Calculated properties

Formula  System  Functional  Remark  Result
SiHI₂* → SiHI* + I* on Si/Ti-terminated Ti₅Si₃(0001)  -  optB88-vdW//rev-vdW-DF2  not checked against measurements; the program warned about an electronic state  reaction energy relative to isolated adsorbed species, without coadsorbate interactions -1.29 eV
CH₃CH₂CH₂N(CH₃)CH₃(ads) → CH₃CHCH₂N(CH₃)CH₃(ads) + H(ads) on Al/Cu-terminated θ-CuAl₂(101)  -  rev-vdW-DF2  not checked against measurements  reaction energy relative to isolated adsorbed species, without coadsorbate interactions 0.45 eV
dissociation of adsorbed cyclo[C(CH₃)(SiCl₂)CHCHCHCH] into adsorbed methylcyclopentadienyl (MeCp) and adsorbed SiCl₂ on the Sc/Si-terminated (010) surface of ScSi, with lattice axes c < a < b  -  optB88-vdW//rev-vdW-DF2  not checked against measurements  reaction energy relative to isolated adsorbed species, without coadsorbate interactions -1.62 eV
dissociation of SiH₂Cl₂* into SiHCl₂* and H* on the Si-terminated NbSi₂(101̄2) surface precovered with 13.7 Si atoms/nm²  1.53 nm² cell  rev-vdW-DF2  not checked against measurements; the surface itself rearranges; the layer has a lower arrangement that the search missed  reaction energy relative to isolated adsorbed species, without coadsorbate interactions -0.89 eV
SiO₂ (amorphous, densified)  reaction Si-O + NH3 → Si-NH2 + H-O of one molecule with one Si-O bond, at one 1.65 Å bond picked for a low transition state, with the attacked Si bonded to 4 O, and the leaving O to 2 Si at an angle of 123° to the bond  PBE0-D3(BJ) on r²SCAN+rVV10 geometries  the same calculation in r2SCAN+rVV10 missed its lab check on reaction energies; the glass is a bond-switching model  energy change on reaction, starting from the free gas and the gas-free glass (negative when favoured) -0.26 eV
oxygen transfer from adsorbed CO₂ to the Si-terminated HfSi(210) surface (b < c < a setting) to form adsorbed CO  -  r²SCAN+rVV10//rev-vdW-DF2  not checked against measurements  reaction energy relative to isolated adsorbed species, without coadsorbate interactions -1.08 eV
elementary step Al(CH₃)₂ClF* → Al(CH₃)ClF* + CH₃* on the Al-terminated D0₂₃-ZrAl₃(110) slab  -  RPBE//rev-vdW-DF2  this method puts whole depositions too far uphill  reaction energy relative to isolated adsorbed species, without coadsorbate interactions -0.08 eV
clean Si(111)-2×2 with adatoms  reaction Sb(CH3)3(g) → Sb(CH3)2* + CH3* (dissociative adsorption; Sb(CH3)2 goes to the Si rest atom and CH3 to the Si adatom) at an adatom and the nearest rest atom (bare Si and bare Si), 1.54 nm² cell  rev-vdW-DF2//r²SCAN+rVV10  not checked against measurements  energy change on going from the separated reactants to the product -2.36 eV
the reaction MoO(acac)2(OH)* → MoO2(acac)2* + H* on Mo(111)  acac: acetylacetonate  rev-vdW-DF2  this method puts whole depositions too far uphill; close to its periodic image, so may depend on the cell's size  reaction energy relative to isolated adsorbed species, without coadsorbate interactions 0.38 eV
bare Ge(100), with buckled dimers (p(2×2))  reaction Ti(NMe2)4 → Ti(NMe2)3* + NMe2* (dissociative adsorption), 1.28 nm² cell  RPBE//r²SCAN+rVV10  not checked against measurements  energy change on going from the separated reactants to the product 0.33 eV; best-site reaction energy, separated reactants to product (best of the sites found) 0.49 eV
La₂O₃ in non-crystalline form  reaction La-O + NH3 → La-NH2 + H-O of one molecule with one La-O bond, mean over 3 typical bonds  rev-vdW-DF2 on r²SCAN+rVV10 geometries  the same calculation in r2SCAN+rVV10 missed its lab check on reaction energies; a learned potential made the glass; the search is unsure in glasses with a metal; at some sites the attacked bond doesn't fully break; at some sites it includes a lasting rearrangement of the glass  energy change on reaction, starting from the free gas and the gas-free glass (negative when favoured) 0.41 eV
reaction Hf(NH2)Cp2Cl* → Hf(NH2)Cp2* + Cl* on Hf/N-terminated HfN(100)  -  optB88-vdW//rev-vdW-DF2  this method puts whole depositions too far uphill  reaction energy relative to isolated adsorbed species, without coadsorbate interactions 0.08 eV
the reaction Al(CH3CH(CH2)CH3)3* → Al(CH3CH(CH2)CH3)2* + CH3CH(CH2)CH3* on Al/Ru-terminated RuAl(110)  -  RPBE//rev-vdW-DF2  this method puts whole depositions too far uphill  reaction energy relative to isolated adsorbed species, without coadsorbate interactions -0.51 eV
dissociation of HCN* into CH* and N* on the Si-terminated TaSi₂(101̄2) surface precovered with 7.9 Si atoms/nm²  1.53 nm² cell  optB88-vdW//rev-vdW-DF2  not checked against measurements; the surface itself rearranges  reaction energy relative to isolated adsorbed species, without coadsorbate interactions -1.02 eV
Si0.5Ge0.5(100)-(2×1), with one H on each dimer atom  etch step (*Si)SiH3 → *SiH + SiH2(g) (SiH2 leaving; once the site has reacted with 2 H2), at the Si that starts bonded to H at 1.48, H at 1.48, H at 1.49 and Si at 2.35 Å, whose 1.48 Å bond breaks, whose 2.35 Å bond breaks, 1.22 nm² cell  r²SCAN+rVV10  this method missed its lab check on desorption; may include the relief of strain in an etched pit; one random arrangement of the alloy  reaction energy (products separated) 2.77 eV
amorphous In2O3  reaction In-O + HBr → In-Br + H-O of one molecule with one In-O bond, mean over 3 typical bonds  r²SCAN on r²SCAN+rVV10 geometries  the same calculation in r2SCAN+rVV10 missed its lab check on reaction energies; a learned potential made the glass; the search is unsure in glasses with a metal; many such bonds gave no path; at some sites the attacked bond doesn't fully break; at some sites the energy may include a settling of the glass; at some sites the gap nearly closes, so one determinant may be unreliable  energy change on reaction, starting from the free gas and the gas-free glass (negative when favoured) 1.81 eV
decomposition of surface-bound CHNH₂ to surface-bound NH₂ and CH on silicon-terminated Mo₅Si₃(110)  -  optB88-vdW//rev-vdW-DF2  not checked against measurements  reaction energy relative to isolated adsorbed species, without coadsorbate interactions -1.10 eV
Ta(CH₃O)₅(NH₂)* → Ta(CH₃OH)(CH₃O)₄(NH)* on the N-terminated ε-TaN(101̄1) surface  -  optB88-vdW//rev-vdW-DF2  this method puts whole depositions too far uphill  reaction energy relative to isolated adsorbed species, without coadsorbate interactions 0.10 eV
elementary step Zr(CH₃)₂* → Zr(CH₂)(CH₃)* + H* on the Si-terminated ZrSi₂(021) surface, axes c < a < b  -  rev-vdW-DF2  this method puts whole depositions too far uphill  reaction energy relative to isolated adsorbed species, without coadsorbate interactions -0.71 eV
detachment of the CCHCHCHCH ring from Rh(cyclo[CCHCHCHCH])(CO)₂* on Rh(100), with the ring and Rh(CO)₂ both remaining adsorbed  -  optB88-vdW//rev-vdW-DF2  this method puts whole depositions too far uphill; an adsorbate's ring lies on the surface, and has nearly left its metal  reaction energy relative to isolated adsorbed species, without coadsorbate interactions 0.55 eV
bond scission of adsorbed CH₃CHOH that gives CH₂CHOH* and H* on platinum (111)  -  rev-vdW-DF2  not checked against measurements  reaction energy relative to isolated adsorbed species, without coadsorbate interactions -0.17 eV
dissociation of adsorbed SiCl₂OCH(CH₃)₂ into adsorbed CH₃CH(CH₃)O and SiCl₂ on Si/Ti-terminated C54-TiSi₂(131) (axis setting a < b < c)  -  r²SCAN+rVV10//rev-vdW-DF2  not checked against measurements  reaction energy relative to isolated adsorbed species, without coadsorbate interactions -0.74 eV
SiH₂I₂* → SiH₂I* + I* on the Si-terminated tetragonal MoSi₂(112) surface with 2.4 (CH₃)₃CN/nm² preadsorbed  1.65 nm² cell  rev-vdW-DF2  not checked against measurements  reaction energy relative to isolated adsorbed species, without coadsorbate interactions -1.00 eV
cleavage of SiH₂I₂* into SiH₂I* + I* on a NiSi₂(111) slab terminated by Si and pre-covered by 1.7 PF₃ per nm²  1.15 nm² cell  rev-vdW-DF2  not checked against measurements; an adsorbed state may be short-lived  reaction energy relative to isolated adsorbed species, without coadsorbate interactions -1.25 eV
amorphous Si₂N₂O with NH₂, OH and NH surface densities of 1.7, 3.4 and 3.4 nm⁻², respectively  etch step (*N)(*O)2Si(NH2) + HCl(g) → (*N)(*O)SiCl(NH2) + *OH (HCl breaking the Si-O back bond), at the Si that starts bonded to O at 1.63, O at 1.64, N at 1.71 and N at 1.72 Å, whose 1.63 Å bond breaks, 1.18 nm² cell  r²SCAN+rVV10  not checked against measurements; its edge-sharing tetrahedra may be unusually reactive; one patch of a glass that a learned potential made; one site of one small amorphous model; the surface is metastable, as it has a lower form  E_rxn (product minus isolated reactants) 0.13 eV
fluorinated anatase TiO2(101), with 5.2 terminal F and 5.2 bridging F per nm²  etch step *TiF2 + *O + HF(g) + H2O(g) → *TiF2-F + *O-H + H2O(g), where F is shared with Ti (HF splitting its H-F bond over TiF2 and O, with H2O as the proton's relay), 1.16 nm² cell  ωB97M-V//r²SCAN+rVV10  not checked against measurements; the product is barely a minimum  energy of the adsorbed product state with respect to the separated reactants -0.03 eV; desorption energy of the volatile product 0.63 eV
the reaction SiH3N(C(CH3)(NCH(CH3)2))(CH(CH3)2)* → iPr-amd* + SiH3* on Co/Si-terminated CoSi2(110)  iPr-amd: N,N'-diisopropylacetamidinate  optB88-vdW//rev-vdW-DF2  not checked against measurements; a lower, chelated state may have been missed  reaction energy relative to isolated adsorbed species, without coadsorbate interactions -1.56 eV
GeS₂ in non-crystalline form  reaction S-S + CH3OH → S-OCH3 + H-S of one molecule with one S-S bond, lowest found in a search over such bonds  rev-vdW-DF2 on r²SCAN+rVV10 geometries  the same calculation in r2SCAN+rVV10 missed its lab check on reaction energies; a learned potential made the glass  energy change on reaction, starting from the free gas and the gas-free glass (negative when favoured) 0.50 eV
AlN in non-crystalline form  reaction Al-N + H2S → Al-SH + H-N of one molecule with one Al-N bond, lowest found in a search over such bonds  PBE0-D3(BJ) on r²SCAN+rVV10 geometries  the same calculation in r2SCAN+rVV10 missed its lab check on reaction energies; a learned potential made the glass; the search is unsure in glasses with a metal; the attacked bond doesn't fully break  energy change on reaction, starting from the free gas and the gas-free glass (negative when favoured) -0.32 eV
otherwise adsorbate-free GaN(101̄0) surface  reaction C2H5* + H* → C2H6(g) (recombinative desorption) at two top atoms that face each other across a trough (Ga-C2H5 and N-H), 1.32 nm² cell  ωB97M-V//r²SCAN+rVV10  not checked against measurements  overall reaction energy, products separated 1.18 eV; pre-desorption reaction energy (to adsorbed products) 0.75 eV; desorption energy of the gas-phase product 0.44 eV
amorphous LaAlO3  reaction Al-O + HF → Al-F + H-O of one molecule with one Al-O bond, at one 1.77 Å bond picked as typical, with the attacked Al bonded to 4 O, and the leaving O to 1 Al and 3 La at angles of 98°, 101° and 139° to the bond  r²SCAN on r²SCAN+rVV10 geometries  the same calculation in r2SCAN+rVV10 missed its lab check on reaction energies; a learned potential made the glass; other bonds change too; the search is unsure in glasses with a metal; the molecule falls apart with no barrier; the attacked bond doesn't fully break; includes a lasting rearrangement of the glass  energy change on reaction, starting from the free gas and the gas-free glass (negative when favoured) -0.10 eV
amorphous Al3O3N  reaction Al-O + H2 → Al-H + H-O of one molecule with one Al-O bond, lowest found in a search over such bonds  PBE0-D3(BJ) on r²SCAN+rVV10 geometries  the same calculation in r2SCAN+rVV10 missed its lab check on reaction energies; a learned potential made the glass; the search is unsure in glasses with a metal; the attacked bond doesn't fully break  energy change on reaction, starting from the free gas and the gas-free glass (negative when favoured) 0.08 eV